First-principles data

| Crystal | Symmetry | Method | Remark | Magnetic moment [μ_B/atom] |
|---|---|---|---|---|
| DyKTe2 | R-3m | DFT (r2SCAN) | 4f moments left out | 0.0 |
| BiHg2I2 | P2_1/c | r²SCAN+rVV10 | - | 0.0 |
| CdNdSn | I4/mmm | DFT (r2SCAN) | 4f moments left out | 0.0 |
| Zn4SeS3 | P-43m | hybrid DFT (HSE06) | - | 0.0 |